According to LAK on r2SCAN geometries, an O atom (bonded to 3 In and 1 Zn at 1.97 to 2.26 Å) in amorphous phase of In-Ga-Zn-O with 1:3:2 cation stoichiometry (quenched sample no. 4, free of defects) (remark: such values missed their lab check; a learned potential made the glass) has a ¹⁷O quadrupole coupling C_Q (eQV_zz/h) of 2.33 MHz. According to HSE06 on r2SCAN geometries, an O atom (bonded to 2 In and 1 Zn; 3.39 Å from the defect) at an O vacancy holding one H (charge -1; as H on metal; the missing O was bonded to 3 In; nearest metals In at 1.9 Å, In at 2.0 Å, In at 2.2 Å, Zn at 3.0 Å and In at 3.1 Å) in amorphous-phase InGaZnO4 (remark: such values missed their lab check; a learned potential made the glass; it may ionize in a larger cell; metals trap two of the electrons, and in HSE06 such forms are almost never as stable as charge +1) has a ¹⁷O quadrupole coupling C_Q (eQV_zz/h) of 3.67 MHz. At the r2SCAN with semicore states level, an O atom (bonded to 1 Ga and 2 Zn at 1.80 to 1.89 Å) in amorphous phase of In-Ga-Zn-O with 3:1:2 cation stoichiometry (quenched sample no. 6, free of defects) (remark: such values missed their lab check; a learned potential made the glass) shows a ¹⁷O quadrupole coupling C_Q (eQV_zz/h) of 4.78 MHz. According to HSE06 on r2SCAN geometries, an O atom (bonded to 2 Ga and 1 Zn; 3.17 Å from the defect) at interstitial H (charge +1; as a hydroxyl; nearest metals In at 2.5 Å, Ga at 2.5 Å, In at 2.6 Å, Ga at 3.0 Å and Ga at 3.0 Å) in amorphous phase of In-Ga-Zn-O with 1:2:1 cation stoichiometry (remark: such values missed their lab check; a learned potential made the glass; includes a lasting rearrangement of the glass) has a ¹⁷O quadrupole coupling C_Q (eQV_zz/h) of 6.45 MHz. According to LAK on r2SCAN geometries, an O atom (bonded to 2 In and 2 Ga; 2.46 Å from the defect) at an O vacancy (charge 0; the missing O was bonded to 1 In and 2 Ga; nearest metals Ga at 1.3 Å, Ga at 1.7 Å, In at 2.5 Å, Ga at 3.1 Å and Ga at 3.4 Å) in amorphous phase of In-Ga-Zn-O with 1:4:1 cation stoichiometry (remark: such values missed their lab check; a learned potential made the glass) has a ¹⁷O quadrupole coupling C_Q (eQV_zz/h) of -2.26 MHz. At the DFT-r2SCAN level, an O atom (bonded to 1 In and 3 Zn; 2.93 Å from the defect) at an O vacancy holding two H (charge +2; as one H on metal and a hydroxyl; the missing O was bonded to 3 In and 1 Zn; nearest metals Zn at 2.1 Å, In at 2.1 Å, In at 2.2 Å, In at 2.7 Å and Zn at 2.8 Å) in amorphous oxide of In and Zn in the atomic ratio 1:3 (remark: such values missed their lab check; a learned potential made the glass) shows a ¹⁷O quadrupole coupling C_Q (eQV_zz/h) of 3.19 MHz and an electric field gradient asymmetry parameter of 0.58. According to DFT-r2SCAN, an O atom (bonded to 3 In; 3.38 Å from the defect) at an O vacancy (charge 0; the missing O was bonded to 2 In, 1 Ga and 1 Zn; nearest metals In at 1.6 Å, In at 2.0 Å, Zn at 2.5 Å, Ga at 2.8 Å and Zn at 3.6 Å) in amorphous phase of In-Ga-Zn-O with 5:1:3 cation stoichiometry (remark: such values missed their lab check; a learned potential made the glass) has a ¹⁷O quadrupole coupling C_Q (eQV_zz/h) of 5.94 MHz and an electric field gradient asymmetry parameter of 0.49. According to LAK on r2SCAN geometries, an O atom (bonded to 3 In; 3.00 Å from the defect) at an O vacancy holding one H (charge +1; as H on metal; the missing O was bonded to 2 In and 1 Ga; nearest metals In at 1.9 Å, In at 2.1 Å, Ga at 2.6 Å, Ga at 3.1 Å and Ga at 3.3 Å) in amorphous In-Ga oxide (In:Ga = 2:1) (remark: such values missed their lab check; a learned potential made the glass) has a ¹⁷O quadrupole coupling C_Q (eQV_zz/h) of 3.06 MHz. According to LAK on r2SCAN geometries, an O atom (bonded to 4 In; 3.92 Å from the defect) at interstitial H (charge +1; as a hydroxyl; nearest metals In at 2.5 Å, In at 2.6 Å, In at 2.9 Å, In at 3.1 Å and In at 3.3 Å) in amorphous-phase In2O3 (remark: such values missed their lab check; a learned potential made the glass; the structure isn't a minimum in HSE06) has a ¹⁷O quadrupole coupling C_Q (eQV_zz/h) of 1.99 MHz. According to DFT-r2SCAN, an O atom (bonded to 4 In; 3.93 Å from the defect) at interstitial H (charge -1; as H on metal; nearest metals In at 1.9 Å, In at 2.0 Å, In at 2.7 Å, In at 2.9 Å and In at 3.4 Å) in amorphous In-Zn oxide (In:Zn = 5:1) (remark: such values missed their lab check; a learned potential made the glass; usually not the lowest form at this charge; includes a lasting rearrangement of the glass) has a ¹⁷O quadrupole coupling C_Q (eQV_zz/h) of -3.34 MHz and an electric field gradient asymmetry parameter of 0.36. At the HSE06 on r2SCAN geometries level, an O atom (bonded to 1 In, 1 Ga and 2 Zn; 3.10 Å from the defect) at interstitial H (charge -1; as H on metal; nearest metals Zn at 1.6 Å, Zn at 1.9 Å, Zn at 2.1 Å, Zn at 2.3 Å and Zn at 3.0 Å) in amorphous phase of In-Ga-Zn-O with 2:1:3 cation stoichiometry (remark: such values missed their lab check; a learned potential made the glass; usually not the lowest form at this charge) shows a ¹⁷O quadrupole coupling C_Q (eQV_zz/h) of -1.23 MHz. According to DFT-r2SCAN, an O atom (bonded to 3 In and 1 Ga; 3.45 Å from the defect) at an O vacancy holding one H (charge -1; as H on metal; the missing O was bonded to 1 Ga and 2 Zn; nearest metals Zn at 1.6 Å, Zn at 1.9 Å, Ga at 2.0 Å, Zn at 2.9 Å and Ga at 3.3 Å) in amorphous In-Ga-Zn oxide (In:Ga:Zn = 1:1:2) (remark: such values missed their lab check; a learned potential made the glass; it may ionize in a larger cell; metals trap two of the electrons, and in HSE06 such forms are almost never as stable as charge +1) has a ¹⁷O quadrupole coupling C_Q (eQV_zz/h) of 2.98 MHz and an electric field gradient asymmetry parameter of 0.31. At the DFT-r2SCAN level, an O atom (bonded to 3 In at 2.07 to 2.14 Å) in amorphous In-Ga-Zn oxide (In:Ga:Zn = 4:1:1) (defect-free, quenched sample 3) (remark: such values missed their lab check; a learned potential made the glass) shows a ¹⁷O quadrupole coupling C_Q (eQV_zz/h) of 2.73 MHz and an electric field gradient asymmetry parameter of 0.83. According to DFT-r2SCAN, an O atom (neighbours In at 2.11 Å (which has 5 O), In at 2.17 Å (5 O), In at 2.20 Å (5 O); 2.7 Å from the defect) at interstitial H (charge -1; as H on metal; nearest metals Zn at 1.7 Å, In at 2.0 Å, In at 2.8 Å, In at 3.0 Å and Zn at 3.1 Å) in amorphous phase of In-Ga-Zn-O with 5:1:6 cation stoichiometry (remark: such values missed their lab check; a learned potential made the glass; usually not the lowest form at this charge) has a ¹⁷O quadrupole coupling C_Q (eQV_zz/h) of 3.28 MHz and an electric field gradient asymmetry parameter of 0.66. At the HSE06 on r2SCAN geometries level, an O atom (bonded to 1 In and 3 Zn; 3.72 Å from the defect) at an O vacancy holding one H (charge +1; as H on metal; the missing O was bonded to 1 In, 1 Ga and 1 Zn; nearest metals Ga at 1.9 Å, Zn at 2.3 Å, In at 2.6 Å, Zn at 3.0 Å and In at 3.5 Å) in amorphous phase of In-Ga-Zn-O with 4:2:3 cation stoichiometry (remark: such values missed their lab check; a learned potential made the glass; the sign means little, as η is near 1) shows a ¹⁷O quadrupole coupling C_Q (eQV_zz/h) of -2.08 MHz. According to HSE06 on r2SCAN geometries, an O atom (bonded to 1 In and 3 Zn at 1.87 to 2.27 Å) in amorphous oxide of In and Zn in the atomic ratio 1:1 (quenched sample no. 3, free of defects) (remark: such values missed their lab check; a learned potential made the glass) has a ¹⁷O quadrupole coupling C_Q (eQV_zz/h) of 3.31 MHz.